When CO adsorbed on the clean TiN(100) surface (non-dissociative adsorption, θ = 0.86 nm⁻²) is calculated with rev-vdW-DF2 (remark: the program warned about an electronic state), the d_min(C_ads-Ti_surf) is 2.14 Å.